{"compound": "MoN", "space_group": "#62", "system": "interstitial chlorine (Cl_i) diffusion, in its equilibrium configuration Cl kicks out a host N atom and occupies its site", "method": "r2SCAN+rVV10 on rescaled r2SCAN geometries", "remark": "not checked against measurements; the small cell strains the interstitial, raising its energy; the small cell strains the saddle, raising its energy; an unconverged hop may be higher; a lower path may have been missed", "diffusion barrier along [010] without ZPE correction [eV]": 5.01, "Em along [010] (incl. r2SCAN ZPE) [eV]": 5.00}
{"compound": "TiSi", "space_group": "#62", "system": "interstitial helium (He_i) diffusion", "method": "r2SCAN+rVV10 on rescaled r2SCAN geometries", "remark": "not checked against measurements", "diffusion barrier along [010] without ZPE correction [eV]": 0.35, "Em along [010] (incl. r2SCAN ZPE) [eV]": 0.36}